Formula	Space group	System	Functional	Remark	Result
CaAuLi	Imm2	-	r2SCAN	-	ΔEf -0.55 eV/atom
WRu2Zn	Fm-3m, No. 225	-	vdW-DF-cx	-	computed band gap 0.00 eV
TiWVC3	P3m1	-	optB88-vdW	-	near-Fermi-level density of states (DOS, window half-width ≈ 0.2 eV) 0.508 states/eV per atom
CsTl2InCl6	R3	-	PBEsol	-	static dielectric constant κ 9.3
VO2	Fm-3m, No. 225	in the CrO2 lattice	LDA+U	-	magnetic moment per atom 0.34 μB/atom
La2Al2Se3S	Cm, No. 8	-	PET-OMat-S+D3(BJ) (machine-learned potential)	-	B0 64 GPa
CaAlLaAg	P4mm, No. 99	-	PBEsol	doubtful	near-Fermi-level density of states (DOS, window half-width ≈ 0.2 eV) 0.645 states/eV per atom; Fermi-surface average of vF 2.656 10⁵ m/s
Y3LuB4	Cm, No. 8	-	LAK	-	near-Fermi-level density of states (DOS, window half-width ≈ 0.4 eV) 0.577 states/eV per atom
CaCu2SiS4	I-42m, No. 121	-	PBEsol+U+D4	-	frequency of the lowest Γ-point optical mode (negative values denote imaginary frequencies) 57.86 cm^-1
Sc2LuAlO6	R-3, No. 148	-	PBEsol	without LO-TO splitting	highest Γ-point phonon frequency 659 cm^-1
TiNiSi4	R-3m	-	r2SCAN	-	near-Fermi-level density of states (DOS, window half-width ≈ 0.2 eV) 0.325 states/eV per atom; G_VRH 85.32 GPa; Hill-averaged Young's modulus 212.9 GPa; second-order elastic constant C11 238.3 GPa; second-order elastic constant C12 107.4 GPa; second-order elastic constant C13 67.57 GPa
CsGaC2S6	R-3, No. 148	-	HSE12s	-	computed smallest direct gap 1.771 eV